First-principles data

Within ωB97M-V//ωB97X-D3(BJ), gaseous RhHCl2 (name: dichlorohydridorhodium) (remark: a ground state's spin is unsure) is found to have a ΔE for cation relaxation from the neutral equilibrium structure to a rearranged structure of -1.33 eV and an E(anion//anion) − E(anion//neutral) of -0.16 eV.
Within ωB97M-V//ωB97X-D3(BJ), gaseous EtCOOH (name: propionic acid) is found to have a cation energy change on optimisation from the neutral molecule's geometry of -0.33 eV.
Within ωB97M-V//ωB97X-D3(BJ), gaseous Nb(NtBu)Br3 (name: tribromo(tert-butylimido)niobium) is found to have a cation energy change on optimisation from the neutral molecule's geometry of -0.43 eV and an E(anion//anion) − E(anion//neutral) of -0.50 eV.
gaseous Cp (name: cyclopentadienyl radical) was studied in ωB97M-V//ωB97X-D3(BJ), where its cation energy change on optimisation from the neutral molecule's geometry equals -0.20 eV and its E(anion//anion) − E(anion//neutral) equals -0.18 eV.
gaseous NtBu (name: tert-butylnitrene) was studied in ωB97M-V//ωB97X-D3(BJ), where its ΔE for cation relaxation from the neutral equilibrium structure to a rearranged structure equals -4.03 eV and its E(anion//anion) − E(anion//neutral) equals -0.10 eV.
gaseous GaEtCl (name: chloro(ethyl)gallium) was studied in ωB97M-V//ωB97X-D3(BJ), where its cation energy change on optimisation from the neutral molecule's geometry equals -1.05 eV and its E(anion//anion) − E(anion//neutral) equals -0.49 eV.
Within ωB97M-V//ωB97X-D3(BJ), gaseous InBr3(NHMe2) (name: tribromo(dimethylamine)indium) is found to have a change in cation energy upon optimization from the neutral structure to loosely bound fragments of -0.97 eV and an E(anion//anion) − E(anion//neutral) of -1.32 eV.
gaseous SiMe3(OPh) (name: trimethyl(phenoxy)silane) was studied in ωB97M-V//ωB97X-D3(BJ), where its cation energy change on optimisation from the neutral molecule's geometry equals -0.63 eV.
gaseous IrO(OH)2 (name: dihydroxooxoiridium) was studied in ωB97M-V//ωB97X-D3(BJ), where its cation energy change on optimisation from the neutral molecule's geometry equals -0.34 eV.
Within ωB97M-V//ωB97X-D3(BJ), gaseous TeOCl2 (name: dichlorooxotellurium) is found to have a cation energy change on optimisation from the neutral molecule's geometry of -0.36 eV and an E(anion//anion) − E(anion//neutral) of -1.86 eV.
gaseous SiMe(NH2) (name: amido(methyl)silicon) was studied in ωB97M-V//ωB97X-D3(BJ), where its cation energy change on optimisation from the neutral molecule's geometry equals -0.42 eV.
gaseous W(NtBu)(NMe2)2 (name: (tert-butylimido)bis(dimethylamido)tungsten) was studied in ωB97M-V//ωB97X-D3(BJ), where its cation energy change on optimisation from the neutral molecule's geometry equals -0.07 eV.
Within ωB97M-V//ωB97X-D3(BJ), gaseous TiMe3 (name: trimethyltitanium) is found to have a cation energy change on optimisation from the neutral molecule's geometry of -0.47 eV.
gaseous BrF (name: bromine monofluoride) was studied in ωB97M-V//ωB97X-D3(BJ), where its cation energy change on optimisation from the neutral molecule's geometry equals -0.11 eV and its E(anion//anion) − E(anion//neutral) equals -1.42 eV.